* TiVN (P4/nmm): DFT (PBEsol) cell volume per atom 10.8 Å³/atom
* SrSnS2 (P2_1/m), (010) surface, 8.3 Å slab: HSE12s E_vac − E_VBM 4.79 eV
* Rb4NiO4 (C2/m): HSE06 hybrid DFT near-Fermi-level density of states (DOS, window half-width ≈ 0.4 eV) 0.003 states/eV per atom, largest local spin magnetic moment μ_spin 1.126 Bohr magnetons
* Pd5Se2 (C2/c), (001) surface, 10.9 Å slab: optB88-vdW computed energy gap 0.00 eV
* MgMnSTe (Pmc2_1): DFT (PBEsol) net magnetization 1.25 μ_B/atom
* Zr6CN2 (P-31m), (10-10) surface, 4.9 Å slab: HSE06 hybrid DFT computed energy gap 0.00 eV
* Fr2Se3 (Cmc2_1): DFT (PBEsol) (remark: without LO-TO splitting) maximum zone-center phonon frequency (no LO-TO splitting) 242 cm⁻¹
* Sc2Mn2Fe3CoC2 (Fmmm): DFT (PBEsol) cell volume per atom 11.0 Å³/atom
* Y4ZnGa3 (Imm2), (010) surface, 4.3 Å film: r2SCAN meta-GGA surface formation energy 1.31 J m⁻²
* ScGaIn6Al2N10 (C2): r2SCAN+D3(BJ)+SOC computed energy gap 0.92 eV
* TiPtSTe3 (P3m1), P replacing S (P_S), substituted fraction x = 1/4: MS-B86bl (remark: doubtful: it includes the strain energy of another functional's geometry) substitutional energy 1.02 eV
* orthorhombic zinc silicon nitride, Rh replacing Zn (Rh_Zn), substituted fraction x = 1/8: HSE06 hybrid DFT computed maximum bandgap in the neighbourhood of the Fermi energy 2.321 eV, computed gap between the highest occupied and lowest unoccupied levels 2.321 eV, total magnetization of the cell 3 Bohr magnetons, largest local spin magnetic moment μ_spin 1.876 Bohr magnetons